Simulation summary

At the PET-OMat-S (machine-learned potential) level, InAl₅P₂As₄ [Pmm2] ((010) biaxial strain, ε = -2.4%) shows a total energy per atom referenced to zero strain of 12.26 meV atom⁻¹ and a mean in-plane normal stress in the tension-positive convention of -3.511 GPa. At the PET-OMat-S (machine-learned potential) level, In2PAs [P-4m2] (+1% biaxial strain in the (100) plane) shows a total energy per atom referenced to zero strain of 1.917 meV atom⁻¹ and a mean in-plane normal stress in the tension-positive convention of 1.073 GPa.